## Sm2Th3O9 (samarium thorium oxide) [I-4m2, no. 119]
DFT (r2SCAN) results
remark: 4f moments left out
total magnetic moment per atom: 0.00 Bohr magnetons per atom

## LaCoO3 [Pnma]
r²SCAN+U results
density ρ: 7.05 g/cm3
signed distance to the hull of all other phases (positive above): 8 meV per atom
electronic DOS g(E_F): 0.02 per eV per atom
observed: LaCoO3 (R-3c): density 7280 kg/m³ (298 K, theoretical density from lattice constants)